Calculations on an N atom (in C9H24HfN3; bonded to 2 C and Hf; one of 3 alike) of the adsorbed product of the step Ge-H* + Hf(NEtMe)4 → Ge-Hf(NEtMe)3* + HNEtMe on Ge(100)-(2×1) with the dangling bond of every dimer atom saturated by one H (0.78 nm⁻² coverage) with r²SCAN on r²SCAN+rVV10 geometries (remark: the product may have lower forms) yield a ground-state Bader charge of N of -1.30 e, a q_Bader(N) with the core hole (hole charge included) of -1.20 e and a core-hole-induced increase in the adsorbate's Bader electron count (overestimates CT) of 0.20.

With harmonic transition-state theory on RPBE//rev-vdW-DF2, we obtain for formation of cyclo[CH₂CH₂CH₂CH₂CH₂CH₂CHCH]* and H* from cyclo[CH₂CH₂CH₂CH₂CH₂CH₂CH₂CH]* on the IrAl(110) facet with Al/Ir termination a lg(k_fwd/s⁻¹) at 200 °C of 8.3, a lg(k_fwd/s⁻¹) at 300 °C of 9.2, a lg(k_fwd/s⁻¹) at 400 °C of 9.9 and a log10 of the reverse rate coefficient in s⁻¹ per surface site at 300 °C, for unit coverages of the reacting species of 1.2.

With r2SCAN, we obtain for interstitial N in BN [F-43m] (charge -1, D2d symmetry, atom: the defect's N, with 1 N and 2 B as neighbours) a largest principal self-force constant with all other atoms frozen of 84.6 eV/Å², a middle eigenvalue of the on-site force-constant matrix with all other atoms held fixed of 70.9 eV/Å² and a lowest eigenvalue of the single-atom Hessian (all other atoms frozen) of 12.9 eV/Å².

With r²SCAN+rVV10, we obtain for the reaction SiH3Cl(g) → SiH3* + Cl* (dissociative adsorption) at two neighbouring atoms of a step's edge (bare Si and bare Si) on stepped silicon (001)-(2×1) surface, nonrebonded SB edge structure, all other surface sites capped by H (lateral cell area of 4.73 nm²) a ZPE(TS) − ZPE(adsorbed state) of -0.02 eV, a zero-point vibrational energy (ZPVE) correction to the TS energy, relative to the separated reactants of 0.01 eV, a change in the pre-reaction adsorption energy on including ZPE of 0.03 eV and a zero-point energy correction to the reaction energy from the separated reactants to the product of 0.03 eV.

Calculations on Ga-substituted polar orthorhombic Hf₀.₅Zr₀.₅O₂ with Ga on 12.5% of cation sites and 3.12% of the O sites vacant to compensate it ((001) film, -2% epitaxial strain, one Hf₁₄Zr₁₄Ga₄O₆₂ SQS supercell) with PBEsol (remark: not checked against measurements) yield an ε_r^S (static, mean) of 24.6, a static dielectric constant perpendicular to the film plane at constant strain of 29.6, a mean high-frequency relative permittivity of 5.18, an ε_aa(0) at fixed strain, a being the long axis of 20.5, a static relative permittivity ε_r along the b axis at constant strain of 23.7 and a static dielectric constant parallel to the polarization axis c at constant strain of 29.6.

With PBE0-D3(BJ)//ωB97X-D3(BJ), we obtain for the gas-phase dissociative ionization e⁻ + Hf(NEtMe)3 → Hf(NEtMe)2 + NEtMe⁺ (rearranged) + 2 e⁻ (remark: not checked against measurements) a thermochemical threshold at 0 K of 9.16 eV.

Calculations on neutral loss of CO on electron ionization of gaseous Mo(C₄H₆)(CO)₃ (products: Mo(C₄H₆)(CO)₂⁺ + CO + 2 e⁻) (ligand: butadiene) with r²SCAN-D4//ωB97X-D3(BJ) (remark: not checked against measurements; a ground state's spin is unsure) yield a thermochemical threshold at 0 K of 9.34 eV.

With rev-vdW-DF2, we obtain for solid Fe(C5H5)2 (molecular crystal, space group P21/c, 2 formula units per primitive cell) (remark: this method missed its lab check on differences between like compounds; this functional's sublimation energies depend on the pseudopotentials) a ΔE_sub (static, no vibrations) of 77.9 kJ mol⁻¹, a ΔH_sub(298 K) of 72.7 kJ mol⁻¹, an intermolecular cohesive energy (molecules fixed in their crystal conformation) of 82.3 kJ mol⁻¹ and an energy change on relaxing an isolated molecule from its crystal geometry of -4.4 kJ mol⁻¹.

Calculations on the gas-phase dissociation Si(OMe)3(StBu) → Si(OMe)2(StBu) + OCH3 with r²SCAN-D4//ωB97X-D3(BJ) (remark: not checked against measurements) yield a 0 K bond dissociation energy of 4.81 eV.

With transition-state theory on PBE0-D3(BJ) with Lindemann falloff, we obtain for the gas-phase reaction SiCl(CH3)3 → Si(CH2)(CH3)2 + HCl (remark: the same calculation in ωB97M-V missed its lab check on main-group rates; the saddle lies below the separated products) a log10 of the first-order rate constant in s⁻¹ at 300 °C under 100 Pa of N₂ of -13.3.

With r²SCAN ΔSCF on r²SCAN+rVV10 geometries, we obtain for a Si atom (bonded to 4 Cl, and to O of the surface) of intact adsorbed SiCl4 on pristine (1̄11) facet of m-HfO₂ (0.76 nm⁻² coverage) (remark: its lab check passed, but had no case like this; at best metastable, as a reacted form is lower) a Si 2p3/2 binding energy (referenced to the vacuum level of the adsorbate-free surface, calibrated to one measured line) of 108.35 eV.

Calculations on gaseous WI2 (name: tungsten diiodide) with PBE0-D3(BJ)//ωB97X-D3(BJ) (remark: not checked against measurements; probably a little low, as the bonds to iodine come out too short) yield a vertical electron affinity EA_v of 1.93 eV and a VDE (anion) of 2.34 eV.